formula; symmetry; case; method; remark; result
amorphous 3:1:2 indium-gallium-zinc oxide; -; "O atom (of a hydroxyl; neighbours Ga at 1.94 Å (which has 5 O), In at 2.26 Å (7 O); H at 0.975 Å; 0.97 Å from the defect) at interstitial H (charge -1; as a hydroxyl; nearest metals Ga at 2.4 Å, In at 2.6 Å, Zn at 2.7 Å, In at 2.7 Å and In at 2.9 Å)"; HSE06 ΔSCF on r²SCAN geometries; "a learned potential made the glass; metals trap two of the electrons, and in HSE06 such forms are almost never as stable as charge +1; includes a lasting rearrangement of the glass; without the cell's charged background, about 0.2 eV higher per unit of positive charge"; core-level O 1s binding-energy shift (relative to its element's mean in the defect-free film) 1.42 eV
ferroelectric orthorhombic HfO2; -; O_{i}, charge +1, spin 1/2, about C1 symmetry, nucleus: O with 4 Hf at 2.13 to 2.30 Å, 2.54 Å from the atom with the most spin; r²SCAN on HSE06 geometries; "this charge is never the stable one; the electron may be partly the host's own; in a test radical the isotropic part was over 25% off the all-electron value"; "isotropic ¹⁷O hyperfine coupling a -4.46 MHz; axial ¹⁷O hyperfine coupling b (A∥ = a + 2b) -3.48 MHz"
chlorine abstraction from CpTiCl3* by AlH(CH3)2* to yield CpTiCl2* and AlH(CH3)2Cl* on the Al-terminated (110) surface of γ-TiAl; -; -; harmonic transition-state theory on r²SCAN+rVV10//rev-vdW-DF2; "the same calculation in rev-vdW-DF2 missed its lab check on barriers; the energy of spin polarization is rev-vdW-DF2's; DFT didn't follow the whole path; the slab's lower magnetic state isn't used"; "log10 of the forward rate constant in s⁻¹ (200 °C, per site at unit coverages) 7.2; log10 of the forward rate constant in s⁻¹ (300 °C, per site at unit coverages) 7.9; log10 of the forward rate constant in s⁻¹ (400 °C, per site at unit coverages) 8.4"
RuAl; Pm-3m; off-center H on Ru's site; r²SCAN + defect scattering theory; not checked against measurements; residual resistivity in the dilute limit 7.08 μΩ cm per at.%
loss of one O atom from adsorbed CH3O to the surface, forming CH3* and O*, on Si-terminated WSi2(112) in the tetragonal phase; -; -; harmonic transition-state theory on r²SCAN+rVV10//rev-vdW-DF2; "the same calculation in rev-vdW-DF2 missed its lab check on barriers; the surface itself rearranges"; "log10 of the forward rate constant in s⁻¹ (200 °C) -6.3; log10 of the forward rate constant in s⁻¹ (300 °C) -2.8; log10 of the forward rate constant in s⁻¹ (400 °C) -0.3; log10 of the backward rate constant in s⁻¹ (300 °C, per site at unit coverages) -13.2"
hexane adsorbed on hydroxylated α-Al2O3(0001), with 15.3 bridging OH per nm²; -; coverage 0.73 per nm², intact; RPBE-D3//r²SCAN+rVV10; not checked against measurements; adsorption energy (negative if bound) -0.66 eV
breakdown of SiClN(CH3)2 already adsorbed on Ni/Si-terminated NiSi(111) into N(CH3)2* and SiCl*; -; -; harmonic transition-state theory on RPBE//rev-vdW-DF2; "the saddle has no imaginary mode on a rigid slab; the barrier may be too low, as DFT didn't follow the whole path"; log10 of the backward rate constant in s⁻¹ (300 °C, per site at unit coverages) 3.5
atomic Br adsorbed on Mo(111); -; -; rev-vdW-DF2; this method missed its lab check; "adsorption energy (negative if bound) -4.07 eV; formation energy (against HBr(g) and H2(g)) -2.39 eV"
fluorite CaF2; -; P_{Ca}; r2SCAN; this charge state isn't settled; "Bader charge of the P atom (defect charge -4) -1.35 e; Bader charge of the P atom (defect charge -5) -2.02 e"
cubic Al3Sc; Pm-3m; Ir dissolved, rich limits from the elemental reference phases or the onset of spontaneous vacancy formation, neglecting secondary compound phases; r2SCAN; this method missed its lab check; "equilibrium activation energy of diffusion by Al vacancies, from its most stable site (Al-rich) 3.51 eV; equilibrium activation energy of diffusion by Al vacancies, from its most stable site (Sc-rich) 2.85 eV"
isolated H⁰–F⁰ atom pair; -; head-on impact, CM-frame energies, lowest electronic state obtained; scalar-relativistic r²SCAN; not checked against measurements; "distance of closest approach (at 1 eV) 0.609 Å; distance of closest approach (at 3 eV) 0.582 Å; distance of closest approach (at 10 eV) 0.519 Å; distance of closest approach (at 30 eV) 0.4233 Å; distance of closest approach (at 100 eV) 0.2943 Å; distance of closest approach (at 300 eV) 0.1783 Å"
wurtzite AlN co-doped with Zn (4.17% of cation sites) and Zr (4.17% of cation sites); -; unstressed, disorder represented by a single Al44Zn2Zr2N48 quasirandom cell; r²SCAN+rVV10; -; "density 3.540 g/cm³; effective polar phonon frequency (perpendicular to c) 654 cm-1; effective polar phonon frequency (along c) 586 cm-1"
regular Al–O bond near the interface between amorphous InGaZnO4 and amorphous Al2O3 on top of it; -; 0.3 Å into the amorphous InGaZnO4 from interface 1, total charge 0, reaction: among the atoms of Al-O + HF, a step that breaks In-O, In-O, In-O, In-O, In-O, O-Al and O-H and forms In-F, In-O, In-O, In-O, In-O, O-Al and O-H; RPBE; "one path at one site in one model; a more direct path may be much lower; may include a change elsewhere in the stack; not checked against measurements"; energy of the transition state relative to the neutral site alone and HF in the gas 1.70 eV
SiOF → SiF + O (gas phase); -; -; PBE0-D3(BJ)//ωB97X-D3(BJ); not checked against measurements; bond dissociation energy at 0 K 5.55 eV
Si3N4 (amorphous, 4.3 NH2 + 4.3 NH per nm²); -; N atom (bonded to 2 C and Sn, and to Si of the surface) of intact adsorbed Sn(NMe2)4, coverage = 0.86/nm2; PBEsol ΔSCF on r²SCAN+rVV10 geometries; "its lab check passed, but had no case like this; one small patch, and a learned potential made the glass; the surface is metastable, as it has a lower form; partly dissociated, with a bond stretched by over 18%; a bond of the surface opens"; "core-level N 1s binding energy (from the vacuum level of the adsorbate-free surface, calibrated to one measured line) 403.67 eV; core-level N 1s binding-energy shift (relative to the substrate's own line) 2.50 eV"
tetragonal Al3Zr; I4/mmm; off-center H on the Al site, Al 4e site, D0_23 structure; LAK + defect scattering theory; not checked against measurements; residual resistivity in the dilute limit (averaged over directions) 13.7 μΩ cm per at.%
one Na atom on free-standing graphene with a 21.8° tilt boundary of pentagons and heptagons; -; -; RPBE on r²SCAN+rVV10 geometries; the same calculation in r2SCAN+rVV10 missed its lab check; "binding energy (at its deepest site, against the free atom, positive if bound) 0.90 eV; energy relative to the free atom (at the transition state for passing through) 8.57 eV; energy relative to an adatom on the pristine sheet (at its deepest site) -0.46 eV; energy relative to an adatom on the pristine sheet (at the transition state for passing through) 9.01 eV"
AlClF2 adsorbed on NiAl(110) exposing both Al and Ni atoms; -; -; RPBE//rev-vdW-DF2; the same calculation in rev-vdW-DF2 missed its lab check; "adsorption energy (negative if bound) -1.16 eV; formation energy (against Al(s), HCl(g), HF(g) and H2(g)) -4.47 eV"
gas-phase ion-pair formation e⁻ + AlMe2(AsH3) → AlMe(AsH3)⁺ + CH3⁻ + e⁻; -; -; B2GP-PLYP-D3(BJ)//ωB97X-D3(BJ); not checked against measurements; thermochemical threshold energy at 0 K 8.74 eV
Pd; Fm-3m; in tension along [110], other stresses relaxed; r2SCAN; "a lower, probably false magnetic state was set aside; run without spin, though a magnetic state lies lower at the highest stress"; "volume change (at 8.1% tensile strain) 1.1 %; volume change (at 8.8% tensile strain) 1.2 %; volume change (at 9.4% tensile strain) 1.2 %; volume change (at 10% tensile strain) 1.3 %; volume change (at 10.6% tensile strain) 1.3 %; volume change (at 11.2% tensile strain) 1.4 %"
Sn-doped, O-deficient polar orthorhombic Pca2_1 HfO2 with Sn on 3.12% of cation sites and uncompensated vacancies on 1.56% of O sites; -; no applied stress, random alloy modelled by one Hf31SnO63 SQS, single-domain, axis convention: 1 the longest axis, 3 parallel to P on the fluorite-referenced branch; r2SCAN; not checked against measurements; "piezoelectric constant d33 -1.3 pm/V; piezoelectric constant d31 -4.0 pm/V; piezoelectric constant d32 -2.2 pm/V; piezoelectric constant d15 -3.9 pm/V; piezoelectric constant d24 6.7 pm/V; piezoelectric constant d33,f of a clamped film (along c) -2.99 pm/V"
α-quartz SiO2; -; V_{Si}–V_{O}, charge +1, spin 1/2, about C1 symmetry, nucleus: O with 2 Si at 1.59 to 1.64 Å, 3.52 Å from the atom with the most spin; HSE06; this charge is never the stable one; "isotropic ¹⁷O hyperfine coupling a -5.32 MHz; axial ¹⁷O hyperfine coupling b (A∥ = a + 2b) -6.60 MHz; quadrupole coupling eQVzz/h of ¹⁷O -5.26 MHz; field-gradient asymmetry η 0.35; net spin on the atom (in its Voronoi cell) 0.034 electrons; net s spin on the atom (in its PAW sphere) 0.001 electrons"
GaN:Be (P6_3mc, N_Be = 9.2×10²⁰ cm⁻³, substitutional on 2.08% of the Ga sublattice); -; neutral dopants in a periodic supercell, undoped r2SCAN lattice parameters, without SOC; r2SCAN; not checked against measurements; "Fermi level below the valence band edge (undoped host with as many holes in rigid bands) 0.133 eV; density of states at the Fermi level (undoped host with as many holes in rigid bands) 1.1e+22 per eV per cm³"
amorphous 1:2:1 indium-gallium-zinc oxide; -; Zn atom (bonded to 4 O at 1.93 to 2.04 Å), quenched sample no. 1, free of defects; HSE06 on r²SCAN geometries; "such values missed their lab check; a learned potential made the glass"; quadrupole coupling C_Q of ⁶⁷Zn 33.9 MHz
one K atom on free-standing monolayer 1T-HfS2 with one S vacancy in the upper face; -; at the transition state for passing through; r²SCAN+rVV10; the spin state depends on the k-mesh; "Hirshfeld moment of K 0.00 μB; net spin moment 1 μB"
solid Ga3(NMe2)3H6; -; molecular solid crystallizing in P21/c, primitive cell containing 4 formula units; rev-vdW-DF2; -; "mean Ga-N bond length 2.018 Å; shortest intermolecular H-H contact 2.25 Å; shortest intermolecular C-H contact 2.99 Å; shortest intermolecular C-C contact 3.78 Å; shortest intermolecular Ga-Ga contact 4.27 Å"
amorphous-phase In2O3; -; "In atom (bonded to 6 O; to 5 O without the defect; 3.14 Å from the defect) at an O vacancy (charge +2; the missing O was bonded to 4 In; nearest metals In at 1.9 Å, In at 2.3 Å, In at 2.6 Å, In at 2.8 Å and In at 3.0 Å)"; r2SCAN; "not checked against measurements; a learned potential made the glass; without the cell's charged background, about 0.2 eV higher per unit of positive charge; with the core hole its sign may differ"; "initial-state In 1s binding-energy shift (relative to its element's mean in the defect-free film) 0.02 eV; initial-state In 1s binding-energy shift (relative to the same atom without the defect) -0.33 eV"
Σ55 (9-52)[11-2] symmetric tilt grain boundary in bcc Ta; -; -; r2SCAN; may depend on the cell's size; radius of the largest interstitial hole, to the nearest nucleus 2.13 Å
wurtzite AlN; P63mc; H_{i}–V_{Al}, Cs-symmetric defect, net charge -2; RPBE at r²SCAN's lattice; -; "bond length H-N (at the defect) 1.040 Å; distance H···N (to the nearest acceptor that the defect's H faces) 2.475 Å"
gas-phase reaction GeCl3(dmp) → GeCl3 + dmp; -; dmp: 3-dimethylaminopropyl; a collision-limit estimate on r²SCAN-D4//PBE0-D3(BJ); not checked against measurements; "log10 of an upper bound on the high-pressure rate constant in s⁻¹ (200 °C) -11.9; log10 of an upper bound on the high-pressure rate constant in s⁻¹ (300 °C) -6.1; log10 of an upper bound on the high-pressure rate constant in s⁻¹ (400 °C) -2.1"
the gas-phase dissociative electron attachment e⁻ + As(O)H2 → AsH2⁻ + O; -; -; B2GP-PLYP-D3(BJ)//ωB97X-D3(BJ); not checked against measurements; thermochemical threshold energy at 0 K 2.04 eV
rhombohedral ZrCo3B2; R-3m; crystal structure from r2SCAN; r²SCAN + Boltzmann transport with a constant relaxation time; "this method missed its lab check on Hall coefficients for a constant mean free path; so anisotropic that a polycrystal's value can lie far from the mean"; "ordinary weak-field Hall coefficient at 295 K (negative if electron-like) (field along a) 3.61 ×10⁻¹⁰ m³/C; ordinary weak-field Hall coefficient at 295 K (negative if electron-like) (field along c) -2.99 ×10⁻¹⁰ m³/C; ordinary weak-field Hall coefficient at 295 K (negative if electron-like) (averaged over directions) 1.41 ×10⁻¹⁰ m³/C"